PBEsol predicts that an erbium-on-strontium substitution (ErSr) (8-fold site) in HfSrO3 in Cmcm (1/8 substitution) has a unit-cell edge length a of 8.065 Å, a lattice parameter b of 8.160 Å and a lattice parameter c of 8.167 Å. r2SCAN predicts that a molybdenum-on-vanadium substitution (Mo_V) (site 1 of 2) in V2NbTa2N5 in P3m1 (1/8 substitution) has a unit-cell edge length a of 2.880 Å, a lattice parameter c of 13.96 Å, an average distance from the dopant site to its 6 nearest neighbors of 2.137 Å and a volume change per atom of 0.679 %. r2SCAN predicts that a tin-on-gallium substitution (SnGa) (next to 8 Ga and 4 Mn) in Ga3Mn2 in P4/m (1/18 substitution) has a unit-cell edge length a of 6.171 Å, a lattice parameter c of 3.885 Å, an average distance from the dopant site to its 12 nearest neighbors of 2.835 Å and a volume change per atom of 3.836 %. r2SCAN gives a chlorine-on-oxygen substitution (ClO) (site 4 of 4) in Sn2CaSrO6 in Pmn2_1 (1/24 substitution) a unit-cell edge length a of 8.019 Å, a lattice parameter b of 5.845 Å, a lattice parameter c of 5.719 Å, an average distance from the dopant site to its 2 nearest neighbors of 2.432 Å and a volume change per atom of 4.330 %. r2SCAN+D3(BJ) gives Ga2In4Te3Se3 in P3m1 a unit-cell edge length a of 4.090 Å and a lattice parameter c of 25.56 Å. r2SCAN predicts that InNi4Ca2Sb3 in P-4m2 has a unit-cell edge length a of 4.340 Å and a lattice parameter c of 10.33 Å. PBEsol predicts that Li in Immm has a unit-cell edge length a of 3.037 Å, a lattice parameter b of 3.051 Å and a lattice parameter c of 4.359 Å. r2SCAN gives a nickel-on-magnesium substitution (NiMg) (site 1 of 2) in WCoMg2O6 in R3 (1/8 substitution) a unit-cell edge length a of 5.116 Å, a lattice parameter c of 13.88 Å, an average distance from the dopant site to its 6 nearest neighbors of 2.082 Å and a volume change per atom of -0.258 %.